Simulation summary

| Formula | Space group | Case | Functional | Remark | Result |
|---|---|---|---|---|---|
| Sc3Li2Zn | P4/mmm | - | DFT (PBEsol) | - | c33 55.83 GPa; c44 34.08 GPa; Voigt-Reuss-Hill Poisson ratio ν_VRH 0.273; aggregate compressional wave velocity VP 5.124 km/s; aggregate shear-wave velocity VS 2.861 km/s; Debye temperature derived from elastic moduli 351.6 K |
| CsErS2 | R-3m | biaxially strained by -1.2% in the (0001) plane | DFT (PBEsol) | - | strain component in the direction normal to (0001) 0.709 % |
| CsKLiP | R3m | - | HSE06 hybrid DFT | - | a-axis length 4.713 angstrom; calculated density 2.295 g/cm³; mean nearest-neighbor separation 3.038 angstrom |
| RbHgBiBr6 | P312 | - | DFT-LDA | doubtful | hole effective mass (harmonic mean over directions) 3.281 m_0 |
| InGa4PAs4 | R3m | - | r2SCAN meta-GGA | - | calculated bandgap 0.5 eV |
| Sc2SbSe | R3m | on the lattice of Sc2SbTe | HSE06 hybrid DFT | - | calculated bandgap 0.0 eV |
| In2GaAs3 | Cmc21 | - | DFT (PBEsol) | - | volume 26 A^3/atom |
| InAl4N2P3 | R3m | - | HSE06 hybrid DFT | - | calculated bandgap 0.6 eV |
| Nb6VZn | I4/mmm | - | DFT-LDA | - | calculated bandgap 0.0 eV |
| Cs2ScInBr6 | R-3 | - | DFT-LDA | - | average high-frequency dielectric constant 3.967; polarization-averaged long-wavelength refractive index 1.992 |
| zinc metatitanate | Pnma | in the unit cell of ZnZrO3 | HSE06+BSE | - | electron–hole binding energy of the lowest direct excitonic state 0.420 eV; refractive index n at 589 nm with electron-hole interaction 2.643 |
| Ti4Cd3 | P6/mmm | - | SevenNet-0 (machine-learned potential) | - | G_VRH 34.30 GPa; Young's modulus (Voigt–Reuss–Hill average) 92.74 GPa; c11 191.5 GPa; c12 112.5 GPa; c13 59.72 GPa; c33 131.7 GPa |
| In2S2Te | R3m | - | HSE06 hybrid DFT | - | calculated bandgap 0.0 eV |
| LiZnBO3 | P-1 | - | M06-2X | - | calculated lowest direct bandgap 8.907 eV |
| Ag2HgSiO4 | Pmn21 | - | TASK | - | calculated bandgap 0.8 eV |
| ordered Fr3SeI0.5Br0.5 | P-6m2 | biaxially strained by +2% in the (0001) plane | PET-MAD-S 1.6 (machine-learned potential) | - | volume 62 A^3/atom |
| Zr4Al | I4/m | - | r2SCAN meta-GGA | - | mean density of states in a window of roughly ±0.4 eV centred on EF 1.090 states/eV per atom |
| ordered ZnS0.5Se0.5 | Cm | - | rev-vdW-DF2 | - | volume 22 A^3/atom |
| WTa3 | Cmmm | - | HSE06 hybrid DFT | - | lowest q = 0 optical phonon frequency ν_opt (minus sign if imaginary) 66.59 cm⁻¹ |
| lanthanum tantalate | I41/a | - | DFT (PBEsol) | - | ΔEf -3.3 eV per atom |
| WVSi2 | P4mm | - | r2SCAN meta-GGA | - | bulk resistivity at room temperature 21 μΩ·cm |
| orthorhombic tridymite (silicon dioxide) | C2221 | [001] axis strained uniaxially by -3% | HSE06 hybrid DFT | - | d_max from O to its first coordination shell 1.612 angstrom |
| AuAsCO | P21/m | - | DFT-LDA | - | G_VRH 9.81 GPa; Young's modulus (Voigt–Reuss–Hill average) 26.31 GPa; Voigt-Reuss-Hill Poisson ratio ν_VRH 0.341 |
| Ba2CaV2O8 | R-3m | - | DFT (PBEsol) | - | G_VRH 30.33 GPa; Young's modulus (Voigt–Reuss–Hill average) 81.22 GPa; c11 115.9 GPa; c12 52.15 GPa; c13 65.12 GPa |
| ordered Cd0.5Hg0.5Se0.5Te0.5 | I212121 | - | HSE06 hybrid DFT | - | calculated lowest direct bandgap 0.558 eV |
| Mg3HgS3Se | Cm | - | DFT (PBEsol) | - | ΔEf -1.1 eV per atom |
| LaFBr2 | P63/mmc | - | PET-MAD-S 1.6+D3(BJ) (machine-learned potential) | - | ΔEf -3.2 eV per atom |
| GaB2As2Sb | P3m1 | - | DFT (PBEsol) | - | c13 38.58 GPa; c33 232.9 GPa; c44 59.31 GPa; Voigt-Reuss-Hill Poisson ratio ν_VRH 0.207; empirically estimated Vickers hardness 10.49 GPa; aggregate compressional wave velocity VP 5.790 km/s |
| ordered AlCuSTe0.5Se0.5 | Cm | - | DD-RSH-CAM | - | calculated lowest direct bandgap 1.148 eV |
| ScPd5Sb | P4/mmm | - | HSE06 hybrid DFT | - | mean density of states in a window of roughly ±0.2 eV centred on EF 0.146 states/eV per atom |
| nickel perrhenate | P-3m1 | - | SCAN+rVV10 | - | ΔEf -1.6 eV per atom |
| HfTaMoRu | P4mm | - | HSE06 hybrid DFT | doubtful: it includes the strain energy of another functional's geometry | ΔEf -0.5 eV per atom |